Q: What does DFT (PBE) give for MnCoPdNi [Pmm2]?
A: The volume is 12.8 Å³/atom.